When SrZr4(AsO4)6 [R-3, rhombohedral] is calculated with r²SCAN + SOC, the energy separation of the spin-split valence bands is 0.00 meV, the VB spin-splitting coefficient α is 0.00 eV Å, the spin splitting ΔCB is 0.00 meV and the spin-splitting coefficient αCB is 0.00 eV Å.